First-principles data

When chlorine substituted for aluminum at the coincidence-site-lattice (CSL) interface of RuAl(110) and Ti(0001) (substituting on the most open Al site, one solute atom per 1.26 nm², matched at 10:18 surface cells, rotated by 5.3°, Ti strained by -2.2% and -4.2%) is calculated with r²SCAN (remark: not checked against measurements; an idealized interface, with no sites tried inside the Ti), the E_seg vs. substitutional solute in bulk RuAl (E_seg < 0: segregation favored) is -1.02 eV. When RuAl (CsCl prototype), Σ5 (210)[001] symmetric tilt GB, Al on Ru site (substituting on the most compressed Ru site, one antisite atom per 1.19 nm²) is calculated with r²SCAN (remark: not checked against measurements), the E_seg vs. substitutional solute in bulk RuAl (E_seg < 0: segregation favored) is 0.45 eV. We ran r²SCAN on Co substituting for Ru at the metastable form of the coincidence interface of RuAl(110) with O-terminated α-quartz SiO2(0001) (one solute atom per 1.26 nm², matched at 10:6 surface cells, rotated by 0°, SiO2 strained by 1.1% and -1%) (remark: not checked against measurements; an idealized interface, with no sites tried inside the SiO2; the partner has distorted; the clean interface may be only metastable; the host has moments that may be an artifact; the interface was relaxed in a higher electronic state; the solute relaxes over 1 Å off that site) and found that its minimum segregation energy over all sites, relative to a substitutional site in bulk RuAl (negative if bound) is -1.47 eV. When P substituting for Ru at the coincidence interface of RuAl(110) with Si-terminated 3C-SiC(111) (one solute atom per 1.64 nm², matched at 13:20 surface cells, rotated by 16.1°, SiC strained by 0.8% and -1.3%) is calculated with RPBE (remark: not checked against measurements; an idealized interface, with no sites tried inside the SiC), the minimum segregation energy over all sites, relative to a substitutional site in bulk RuAl (negative if bound) is -0.95 eV. We ran RPBE on Ru-site Si at the commensurate RuAl(110)/TiN(111) heterointerface, N-terminated on the TiN side (one solute atom per 1.64 nm², matched at 13:21 surface cells, rotated by 11.3°, TiN strained by 1.7% and -1.2%) (remark: not checked against measurements; an idealized interface, with no sites tried inside the TiN) and found that its minimum segregation energy over all sites, relative to a substitutional site in bulk RuAl (negative if bound) is -1.30 eV. We ran r²SCAN on Cl substituting for Ru at the RuAl(110)/Ta-terminated WC-type TaN(0001) coincidence interface (substituting on the most compressed Ru site, one solute atom per 1.51 nm², matched at 6:10 surface cells, rotated by 24.7°, TaN strained by 1.6% and -0.5%) (remark: not checked against measurements; an idealized interface, with no sites tried inside the TaN) and found that its E_seg vs. substitutional solute in bulk RuAl (E_seg < 0: segregation favored) is 0.29 eV.